Simulation summary

iron monoboride (Cmcm), (100) face, 8.5 Å thick by r2SCAN → magnetic moment 0.9 μB/atom
Sr3Co2O4Cl2, film, in (101) orientation,, ≈8-Å-thick layer by r2SCAN → magnetic moment 0.4 μB/atom
Ti2CuAl3 (P6_3/mmc), (10-10) face, 13.3 Å thick by r2SCAN+D3(BJ) → magnetic moment 0.3 μB/atom
RhCo2Ni2Al5 (P4/mmm), (110) face, 6.1 Å thick by HSE06 → magnetic moment 0.2 μB/atom
elpasolite Rb2NaCrF6 by PBEsol → magnetic moment 0.3 μB/atom
InNiO3 (Pnma), (001) face, 7.6 Å thick by r2SCAN → magnetic moment 0.2 μB/atom
CoGaGe (P4/nmm), (100) face, 11.8 Å thick by r2SCAN → magnetic moment 0.1 μB/atom
MgV2Cl6 (C2/m), sheet, 1 layer by rVV10 (remark: not the ground state) → magnetic moment 0.7 μB/atom
MnCu3Al4 (P4/mmm), (110) surface, 4.1 Å film by PBEsol → magnetic moment 0.4 μB/atom
ScCoCuIn (F-43m) by PBEsol (remark: doubtful) → magnetic moment 0.0 μB/atom
sodium iron trifluoride (Pnma), (100) face, 5.7 Å thick by HISS → magnetic moment 0.8 μB/atom
Y6MnSn2, film, in (10-10) orientation,, roughly 14 angstroms thick, using the ordered phase's crystallographic axes, outermost tin atoms replaced by lead by HSE12 → magnetic moment 0.0 μB/atom
Fe6AlGaB (P-6) by PBEsol → magnetic moment 1.3 μB/atom
CoSb2O6 (P-31m), (10-10) surface, 9.0 Å film by PBEsol+SOC (remark: not the ground state) → magnetic moment 0.3 μB/atom
SrV3O8 (C2/m), (100) surface, 12.9 Å film by r2SCAN+rVV10 → magnetic moment 0.1 μB/atom
Eu2CN2Cl2 (C2/m) by TASK → magnetic moment 2.0 μB/atom
B19 TiAu martensite, (100) face, 9.2 Å thick by AM05 → magnetic moment 0.5 μB/atom
RhNi4 (I4/m) by r2SCAN → magnetic moment 0.8 μB/atom
Li2MnBr2Cl2 (Pmm2) by PBEsol → magnetic moment 0.7 μB/atom
MgLa2RhO6 (P21/c) by HSE06 → magnetic moment 0.1 μB/atom
MnFe2PdNi2 (P4mm), (110) face, 5.5 Å thick by HSE06 → magnetic moment 2.1 μB/atom
MnPdS2 (R-3m), (11-20) face, 9.3 Å thick by vdW-DF2 → magnetic moment 0.7 μB/atom
Ba2TbSbO6 (Fm-3m), (110) face, 6.0 Å thick by PBEsol+SOC → magnetic moment 0.6 μB/atom
Cr2Pd3Pt5 (Pm) by r2SCAN (remark: not the ground state) → magnetic moment 0.6 μB/atom
TiAu2 (I4/mmm) by HISS → magnetic moment 0.3 μB/atom
Ba2RuO2Se2 (C2/m), (010) face, 8.0 Å thick by PBEsol → magnetic moment 0.3 μB/atom
RuIrCo3, film, in (010) orientation,, roughly 7 angstroms thick, using the ordered phase's crystallographic axes, outermost cobalt atoms replaced by manganese by PBEsol (remark: doubtful) → magnetic moment 0.6 μB/atom
MnFeB8 (P2/m) by LDA → magnetic moment 0.0 μB/atom
dittmarite-type KH2NiPO5, (100) face, 8.3 Å thick by PBEsol → magnetic moment 0.2 μB/atom
KTmS2 (R-3m) by PBEsol+SOC → magnetic moment 0.4 μB/atom
HfFeIrGa (F-43m), (110) face, 4.3 Å thick by r2SCAN+SOC → magnetic moment 0.4 μB/atom
CrRh2Co (I4/mmm) by r2SCAN → magnetic moment 1.4 μB/atom